## cubic Co4GaSe8(001) slab (F-43m, No. 216), film 5.0 angstroms in thickness
HSEsol results
electron work function: 5.63 eV

## LiNbO3-type MgTiO3 (R3c)
DFT-HSE06 results
theoretical widest gap in the density of states around E_F: 5.139 eV
theoretical ε(lowest unoccupied) − ε(highest occupied): 5.139 eV
measured: MgTiO3 (geikielite, R-3): band gap 3.7 eV

## orthorhombic HfZr2TiN2 (Amm2, No. 38)
DFT-PBEsol results
lattice parameter a: 3.197 Å
b-axis length: 7.618 Å
lattice constant c: 7.215 Å
crystallographic density D_x: 8.255 g/cm^3
average nearest-neighbor distance: 2.165 Å
shortest interatomic distance: 2.101 Å

## ScPd7As2 (I4/mmm), (100) surface, 4.0 Å film
DFT-HSE06 results
average DOS within approximately ±0.2 eV of the Fermi level: 0.320 states/eV per atom

## HfSn2Se6 (P-31m), sheet, 2 layers
HSE06+D3 results
conduction band minimum below the vacuum level: 5.57 eV

## Y2Ni2Sn, (010)-oriented film, approximately 11 Å thick
DFT-PBEsol results
lattice parameter a: 4.218 Å
b-axis length: 8.218 Å
average nearest-neighbor distance: 2.595 Å
distance between the outermost atomic planes: 10.19 Å

## tetragonal Hf2Ge (I4/mcm, No. 140), substitutional Sc impurity at the Hf site, substitution level 1/16
DFT-PBEsol results
average DOS within approximately ±0.4 eV of the Fermi level: 0.515 states/eV per atom

## hexagonal Sr3RhN3(0001) slab (P6_3/m, No. 176), film 7.9 angstroms in thickness
DFT-PBEsol results
average DOS within approximately ±0.2 eV of the Fermi level: 0.785 states/eV per atom

## Fr3MnO4 (Imm2), N substituting for O (6-fold site), 1 in 16
DFT-r2SCAN results
lattice parameter a: 6.446 Å
b-axis length: 8.990 Å
lattice constant c: 6.883 Å
mean dopant–nearest-neighbour distance: 1.593 Å
per-atom volume change ΔV/V_0: 0.119 %

## monoclinic Co5Al6 (C2/m, No. 12), substitutional Cd impurity at the Al site (12-fold site), substitution level 1/18
DFT-r2SCAN results
average DOS within approximately ±0.4 eV of the Fermi level: 0.415 states/eV per atom

## NaAgGaBO4 (I-4)
HSE03 results
mixing enthalpy with respect to I-4 Ag2GaBO4 and I-4 Na2GaBO4: -3.999 meV per atom

## rhombohedral ZnSiN2 (R3m, No. 160), neutral Si interstitial, 28-atom supercell
r2SCAN+D3(BJ) results
largest host-atom relaxation distance: 2.957 Å